Within LDA, MoFe2B4 (space group Immm) (+2.25% biaxial strain in the (100) plane, other dimensions held) is found to have a magnetic moment per atom of 0.2 μ_B/atom.
Ru2PtNi (space group P2/m) (on the lattice of Fe2PtNi) was studied in PBE, where its magnetic moment per atom equals 0.0 μ_B/atom.
CoCuAl2 (space group #123) was studied in r2SCAN, where its magnetic moment per atom equals 0.1 μ_B/atom.
LiCrO2 (space group #12) was studied in RPBE, where its magnetic moment per atom equals 0.0 μ_B/atom.
Within r2SCAN, MnFeNi2 (space group I-4m2) is found to have a magnetic moment per atom of 2.0 μ_B/atom.
As measured, LuFe2 (Fd-3m) has a saturation moment per atom of 0.99 μB (C15). Within r2SCAN, LuFe2 (space group #227) is found to have a magnetic moment per atom of 1.2 μ_B/atom.
FePtNi2 (space group #47) was studied in LDA, where its magnetic moment per atom equals 1.0 μ_B/atom.
NiCoAl (space group #216) (-2.25% biaxial strain parallel to (001), zero out-of-plane strain) was studied in PBE (remark: doubtful), where its magnetic moment per atom equals 0.4 μ_B/atom.